With DFT-r2SCAN, we obtain for C11b MoSi2 (103)[010] symmetric tilt grain boundary containing interstitial B (1 solute atom per 0.99 nm²) (remark: not checked against measurements) a segregation energy for the energetically preferred site, interstitial solute in bulk MoSi2 as reference (negative = stable segregation) of -0.90 eV.